First-principles data

| formula | case | method | remark | result |
|---|---|---|---|---|
| Si(100)-(2×1), with one F on each dimer atom | one impact of a neutral 25 eV F atom, incident along the normal, aimed at a point 0.1 Å from the highest Si atom, on a line that passes 0.59 Å from F 1.5 Å above the top and 0.10 Å from Si at the top, slab at 0 K, depths below the host's highest atom, negative above it | r2SCAN molecular dynamics | one trajectory, not a mean | E<sub>kin</sub>,proj(t = 0.6 fs) 25.24 eV; E<sub>kin</sub>,proj(t = 4.5 fs) 25.16 eV; E<sub>kin</sub>,proj(t = 8.5 fs) 24.04 eV; E<sub>kin</sub>,proj(t = 12.8 fs) 14.87 eV; E<sub>kin</sub>,proj(t = 16.9 fs) 9.65 eV; E<sub>kin</sub>,proj(t = 18.7 fs) 10.20 eV |
| rearranged form of amorphous Si3N4 with F and NH | one impact of a neutral 35 eV Ar atom, incident along the normal, on a line that passes 1.77 Å from H 0.7 Å above the top and 1.30 Å from N at the top, slab at 0 K, depths below the host's highest atom, negative above it | r2SCAN molecular dynamics | one trajectory, not a mean; a learned potential made the glass | E<sub>kin</sub>,proj(t = 1 fs) 35.00 eV; E<sub>kin</sub>,proj(t = 6 fs) 34.82 eV; E<sub>kin</sub>,proj(t = 11 fs) 33.61 eV; E<sub>kin</sub>,proj(t = 16.3 fs) 28.97 eV; E<sub>kin</sub>,proj(t = 22.1 fs) 21.14 eV; E<sub>kin</sub>,proj(t = 29.1 fs) 9.26 eV |
| bare Ru(0001) | one impact of a neutral 50 eV Ar atom, incident along the normal, aimed at a point 0.1 Å from the middle of the widest gap between the top atoms, on a line that passes 1.46 Å from Ru at the top and 1.58 Å from Ru at the top, slab at 0 K, depths below the host's highest atom, negative above it | r2SCAN molecular dynamics | one trajectory, not a mean | E<sub>kin</sub>,proj(t = 28.8 fs) 15.78 eV; E<sub>kin</sub>,proj(t = 38.7 fs) 2.08 eV; E<sub>kin</sub>,proj(t = 59.6 fs) 3.83 eV; E<sub>kin</sub>,proj(t = 87.7 fs) 4.92 eV; E<sub>kin</sub>,proj(t = 114 fs) 5.14 eV; E<sub>kin</sub>,proj(t = 140.1 fs) 5.11 eV |
| initially bare monoclinic HfO2(-111), after adding 10.7 HCl per nm² | one impact of a neutral 25 eV Ar atom, incidence along the surface normal, impact parameter 1.65 Å with respect to Cl at 1.4 Å depth and 0.67 Å with respect to H at 4.0 Å depth, surface temperature 0 K, depth counted downward from the top host atom | r2SCAN molecular dynamics | the total energy wasn't well conserved; one trajectory, not a mean | E<sub>kin</sub>,proj(t = 36.9 fs) 24.42 eV; E<sub>kin</sub>,proj(t = 42.9 fs) 23.65 eV; E<sub>kin</sub>,proj(t = 79.1 fs) 9.61 eV; E<sub>kin</sub>,proj(t = 183.7 fs) 1.33 eV; E<sub>kin</sub>,proj(t = 365.9 fs) 1.29 eV; E<sub>kin</sub>,proj(t = 504 fs) 1.45 eV |
| clean W(110) | one impact of a neutral 50 eV Ar atom, impact at 55° to the surface normal on a slab at 0 K, incoming line at perpendicular distances of 1.26 and 1.01 Å from two uppermost W atoms, depth positive below the highest host atom and negative above | r2SCAN molecular dynamics | one trajectory, not a mean | E<sub>kin</sub>,proj(t = 74.8 fs) 38.85 eV |
| amorphous Al<sub>2</sub>O<sub>3</sub> (bare surface) | one impact of a neutral 15 eV Ar atom, incident normally, aim point 0.1 Å from the uppermost atom, O, path passing top-level O at 0.10 Å and Al 0.5 Å below the top at 1.49 Å, slab at 0 K, depth is distance below the host's highest atom, negative above it | r2SCAN molecular dynamics | the total energy wasn't well conserved; one trajectory, not a mean; a learned potential made the glass | E<sub>kin</sub>,proj(t = 97.1 fs) 0.04 eV; E<sub>kin</sub>,proj(t = 138.9 fs) 0.16 eV; E<sub>kin</sub>,proj(t = 180.9 fs) 0.20 eV; E<sub>kin</sub>,proj(t = 222.9 fs) 0.21 eV; E<sub>kin</sub>,proj(t = 264.9 fs) 0.20 eV; E<sub>kin</sub>,proj(t = 306.9 fs) 0.18 eV |
| free sheet of graphene | one impact of a neutral 50 eV Ar atom, incident along the normal, on a line that passes 0.76 Å from C at the top and 0.86 Å from C at the top, slab at 0 K, depths below the host's highest atom, negative above it | r2SCAN molecular dynamics | one trajectory, not a mean | E<sub>kin</sub>,proj(t = 0.8 fs) 50.02 eV; E<sub>kin</sub>,proj(t = 5 fs) 49.71 eV; E<sub>kin</sub>,proj(t = 9.2 fs) 47.06 eV; E<sub>kin</sub>,proj(t = 13.7 fs) 36.32 eV; E<sub>kin</sub>,proj(t = 18 fs) 21.06 eV; E<sub>kin</sub>,proj(t = 19.3 fs) 17.04 eV |
| self-supported h-BN sheet one atomic layer thick | one impact of a neutral 25 eV Cl atom, normally incident, impact parameters 0.71 Å (B, at the top) and 0.73 Å (N, at the top), 0 K, depth zero at the highest host atom, positive inward, negative outward | r2SCAN molecular dynamics | one trajectory, not a mean | E<sub>kin</sub>,proj(t = 0.8 fs) 25.27 eV; E<sub>kin</sub>,proj(t = 6.1 fs) 25.37 eV; E<sub>kin</sub>,proj(t = 11.5 fs) 24.94 eV; E<sub>kin</sub>,proj(t = 16.9 fs) 20.46 eV; E<sub>kin</sub>,proj(t = 22 fs) 8.75 eV; E<sub>kin</sub>,proj(t = 25.2 fs) 3.60 eV |
| pristine (100) facet of MgO | one impact of a neutral 50 eV Ar atom, incident along the normal, aimed at a point 0.1 Å from the highest Mg atom, on a line that passes 0.10 Å from Mg at the top and 0.09 Å from O 2.1 Å below the top, slab at 0 K, depths below the host's highest atom, negative above it | r2SCAN molecular dynamics | one trajectory, not a mean | E<sub>kin</sub>,proj(t = 28 fs) 1.29 eV; E<sub>kin</sub>,proj(t = 69.4 fs) 0.65 eV; E<sub>kin</sub>,proj(t = 112.9 fs) 2.67 eV; E<sub>kin</sub>,proj(t = 148.3 fs) 3.17 eV; E<sub>kin</sub>,proj(t = 165.2 fs) 3.18 eV; E<sub>kin</sub>,proj(t = 200.7 fs) 3.09 eV |
| MoS<sub>2</sub> monolayer | one impact of a neutral 25 eV Kr atom, perpendicular impact on a slab at 0 K, lateral offsets of 1.44 and 1.89 Å from two uppermost S atoms, depth positive below the highest host atom and negative above | r2SCAN molecular dynamics | one trajectory, not a mean | E<sub>kin</sub>,proj(t = 1.3 fs) 25.03 eV; E<sub>kin</sub>,proj(t = 9.8 fs) 24.91 eV; E<sub>kin</sub>,proj(t = 18.5 fs) 24.02 eV; E<sub>kin</sub>,proj(t = 27.4 fs) 20.53 eV; E<sub>kin</sub>,proj(t = 37.6 fs) 12.89 eV; E<sub>kin</sub>,proj(t = 54.3 fs) 4.25 eV |
| Si0.5Ge0.5(100)-(2×1), with one Cl on each dimer atom | one impact of a neutral 35 eV Ar atom, incident along the normal, aimed at a point 0.1 Å from the highest atom, which is Cl, on a line that passes 0.10 Å from Cl 2.0 Å above the top and 0.75 Å from Ge at the top, slab at 0 K, depths below the host's highest atom, negative above it | r2SCAN molecular dynamics | one trajectory, not a mean | E<sub>kin</sub>,proj(t = 53.5 fs) 1.55 eV; E<sub>kin</sub>,proj(t = 75.4 fs) 1.56 eV; E<sub>kin</sub>,proj(t = 99.5 fs) 1.55 eV; E<sub>kin</sub>,proj(t = 123.8 fs) 1.55 eV |
| α-quartz SiO<sub>2</sub>(0001) with 9.7 geminal silanol groups/nm², dosed with 5.6 HF/nm² | one impact of a neutral 25 eV Ar atom, normal incidence (θ = 0°), target point 0.1 Å from the highest Si atom, passing 0.63 Å from O 3.1 Å above the top and 0.63 Å from H 2.6 Å above the top, slab held at 0 K, depth below the uppermost host atom (negative values above it) | r2SCAN molecular dynamics | the total energy wasn't well conserved; one trajectory, not a mean | E<sub>kin</sub>,proj(t = 1.2 fs) 25.00 eV; E<sub>kin</sub>,proj(t = 7.1 fs) 24.82 eV; E<sub>kin</sub>,proj(t = 13 fs) 23.22 eV; E<sub>kin</sub>,proj(t = 20.4 fs) 14.01 eV; E<sub>kin</sub>,proj(t = 30.3 fs) 7.31 eV; E<sub>kin</sub>,proj(t = 41.2 fs) 5.95 eV |